revPBE+D3 gives SnGeO4 (space group Pmn21) (+0.5% uniaxial strain along [100]) a harmonic average of the effective mass of holes over crystal directions of 1.521 m₀.